Task: estimate the PBE result for TiCoGa<sub>5</sub> (P4/mmm, tetragonal).
Answer: unit cell dimension a 4.087 Å, c-axis length 6.520 Å, ρ<sub>calc</sub> 6.945 g/cm³, mean nearest-neighbour distance 2.544 Å, minimum first-shell distance around Ga 2.435 Å and longest center-to-vertex distance in the Ga coordination polyhedron 2.890 Å

In the lab, Pt (Fm-3m) shows a density of 21.4 g/cm³ (at STP) and a = 3.924 Å (291 K, X-ray diffraction).
Q: What does PBE give for fcc Pt?
A: The ρ<sub>calc</sub> is 20.75 g/cm³, the mean nearest-neighbour distance is 2.806 Å, the unit cell dimension a is 3.968 Å and the average nearest-neighbor distance at the 12-coordinate Pt site is 2.806 Å.

Task: estimate the PBE result for LaScO<sub>3</sub> (P3m1, trigonal).
Answer: m<sub>e</sub>* 1.04 m0

Task: estimate the PBEsol result for RbSr<sub>2</sub>AsI<sub>2</sub> (P-6m2, hexagonal) (remark: without LO-TO splitting).
Answer: highest Γ-point phonon frequency 169 cm^-1